Computed values

At the r2SCANh level, monoclinic LiScSSe [Cc, monoclinic] shows a calculated energy gap of 3.29 eV.
At the r2SCAN+D4 level, orthorhombic SrHg2O3 [Immm, orthorhombic] shows a calculated energy gap of 0.00 eV.